Calculated properties

bare α-Al₂O₃ (0001) substrate, surface Al atom (bonded to 3 O, and to S of the adsorbate; 0.6 Å above the adsorbate-free surface's top heavy atom) beside reacted H2S (split into SH (on Al) and H (on O)), coverage 0.73 per nm² | r²SCAN+rVV10 (remark: other products may be lower) | shortest bond length Al-O: 1.72 Å | longest bond length Al-O: 1.89 Å | bond length Al-S (to the adsorbate): 2.21 Å